{"compound": "F on O's site in amorphous In-Ga oxide (In:Ga = 1:5)", "system": "at an O site originally bonded to Ga at 1.84 Å, Ga at 1.87 Å, In at 2.09 Å", "method": "HISS", "remark": "a learned potential made the glass; not checked against measurements; one site in one model; one of its charges may have a lower form; includes a lasting rearrangement of the glass", "transition level ε(+/−) measured down from the CBM [eV]": -0.28}
{"compound": "alpha-Al2O3", "space_group": "R-3c, No. 167", "system": "Hf–Ge defect pair (Hf_Al–Ge_Al), charge +1, spin 1/2, about C3 symmetry, nucleus: O with 1 Ge at 1.83 Å and 3 Al at 1.88 to 2.05 Å, 1.83 Å from the atom with the most spin, mean of 3 alike", "method": "r2SCAN on HSE06 geometries", "remark": "this charge is never the stable one", "¹⁷O quadrupole coupling constant [MHz]": -3.75, "spin density integrated over the atom's Voronoi cell [electrons]": 0.062}
{"compound": "amorphous InGaZnO_x (In/Ga/Zn molar ratio 10/1/1)", "system": "105 O atoms, sample 7, generated by quenching, no defect introduced", "method": "r²SCAN", "remark": "not checked against measurements; a learned potential made the glass", "site-averaged O 1s binding energy shift ΔEB without final-state effects for the 13 atoms with a first coordination shell of 2 In and 1 Ga, relative to the overall O average [eV]": -0.04, "average initial-state O 1s binding energy shift of the 4 atoms coordinated by 2 In, 1 Ga and 1 Zn relative to the overall O average [eV]": 0.59, "mean initial-state ΔEB(O 1s) for the 25 sites with O–In coordination number 3 (zero at the mean of all O sites) [eV]": -0.28, "site-averaged O 1s binding energy shift ΔEB without final-state effects for the 7 atoms with a first coordination shell of 3 In and 1 Ga, relative to the overall O average [eV]": 0.17, "site-averaged O 1s binding energy shift ΔEB without final-state effects for the 15 atoms with a first coordination shell of 3 In and 1 Zn, relative to the overall O average [eV]": 0.16, "mean initial-state ΔEB(O 1s) for the 36 sites with O–In coordination number 4 (zero at the mean of all O sites) [eV]": 0.06}
{"compound": "TaN", "space_group": "P-62m, No. 189", "system": "iodine trapped by the tantalum vacancy, energetically preferred site on the tantalum sublattice, iodine adjacent to 3 N and 1 Ta", "method": "RPBE on rescaled r2SCAN geometries", "remark": "not checked against measurements; the small cell strains the interstitial, raising its energy; includes the vacancy's move to another kind of site", "vacancy trapping energy of interstitial iodine neglecting zero-point energy (positive when trapping is favorable) [eV]": 6.88, "I–vacancy binding energy (relative to interstitial I, positive for attraction, with r2SCAN ZPE correction) [eV]": 6.90}
{"compound": "fluorinated m-ZrO2(001) (7.5 bridging F nm⁻²) after exchange of 3.7 O nm⁻² for 2 F apiece", "system": "cell area 1.07 nm²", "method": "r2SCAN+rVV10", "no. of broken back bonds (whole cell)": 0}
{"compound": "low-cristobalite SiO2(101) carrying 4.9 single (Q³) SiOH groups per 100 Å²", "system": "reaction O-AlMeCl* + H2O2 → O-AlCl(OMe)* + H2O (oxidant's insertion; following O-H* + AlMe2Cl → O-AlMeCl* + CH4; the grafted Al is bonded to one O and one OH of the surface), simulation cell of area 1.63 nm²", "method": "HSE06-D3(BJ)//r2SCAN+rVV10", "remark": "not checked against measurements; a higher saddle may lie on the way", "forward barrier from the adsorbed state [eV]": 1.66, "saddle-point energy relative to the reactant asymptote [eV]": 0.81, "reverse activation energy relative to the adsorbed products [eV]": 5.10}
{"compound": "amorphous ternary oxide containing indium and gallium in a mole ratio of 1 to 1", "system": "In atom (bonded to 6 O; 3.88 Å from the defect) at an O vacancy (charge 0; the missing O was bonded to 1 In and 2 Ga; nearest metals In at 1.5 Å, Ga at 1.8 Å, Ga at 2.5 Å, Ga at 3.0 Å and Ga at 3.6 Å)", "method": "r²SCAN", "remark": "not checked against measurements; a learned potential made the glass; with the core hole its sign may differ", "initial-state ΔBE(In 1s) vs. the In mean in the defect-free film [eV]": 0.25, "initial-state chemical shift of the In 1s XPS binding energy from the same atom's defect-free value [eV]": 0.27}
{"compound": "4H-SiC", "space_group": "P63mc", "system": "Cl on C's site next to Ti on Si's site, 4H polytype, charge 0, spin 1/2, on the quasi-cubic site of C and the quasi-cubic site of Si, about Cs symmetry, nucleus: Si with 3 C at 1.82 to 1.84 Å and 1 Cl at 2.24 Å, 3.84 Å from the atom with the most spin, mean of 2 alike", "method": "r2SCAN on HSE06 geometries", "remark": "the ground state is unsure", "spin density integrated over the atom's Voronoi cell [electrons]": 0.014}
{"compound": "a Ga vacancy near the interface of HfO2 on GaN(0001)", "system": "6.1 Å into the GaN from interface 1, the Ga face, (0001), of GaN against HfO2, at a site bonded to 4 N, Fermi level at the VBM of GaN, against α-Ga", "method": "r²SCAN", "remark": "one site in one model; a broken-symmetry spin state; not checked against measurements", "ΔHf (q = +1) [eV]": 7.37}
{"compound": "the gas-phase ligand exchange Mo(N(CH3)2)4 + Al(CH3)3 → Mo(N(CH3)2)3(CH3) + Al(N(CH3)2)(CH3)2", "method": "ωB97X-D3(BJ)", "length of the newly formed Al–N bond in the second product [angstrom]": 1.78, "Al-N Mayer BO (bond formed, product 2)": 1.14, "Hirshfeld charge of the aluminum atom in the second product [e]": 0.57}
{"compound": "β-Ga2O3", "system": "In–Fe defect pair (In_Ga–Fe_Ga), charge +1, spin 2, on the Ga site with 6 O at a mean 2.00 Å and the Ga site with 6 O at a mean 2.00 Å, about C1 symmetry", "method": "r2SCAN on HSE06 geometries", "remark": "the ground state is unsure", "N↑ − N↓ summed over all Fe atoms [electrons]": 3.45, "N↑ − N↓ summed over all Ga atoms [electrons]": 0.04, "N↑ − N↓ summed over all In atoms [electrons]": 0.01, "N↑ − N↓ summed over all O atoms [electrons]": 0.50}
{"compound": "thermal ALD of IrAl on Al/Ir-terminated IrAl(110) from Ir(acac)(CO)2, then AlH3(N(CH3)3)", "system": "doses: 10 Pa for 2 s then 100 Pa for 10 s, with 5 s purges, acac: acetylacetonate", "method": "a mean-field microkinetic model on rev-vdW-DF2 (worse than guessing on published processes)", "remark": "this model missed its lab check; growth from the precursor alone may be false; the model has no sink for the precursor's carbon, so any that stays limits growth; by-products leave only because the model's crowding weakens their binding; the cycles deposit an excess of the co-reactant's metal, with solid Al2O3 favoured; the co-reactant alone keeps depositing its own metal", "net growth per cycle (GPC) of Ir at 100 °C [atoms/nm²]": 0.016}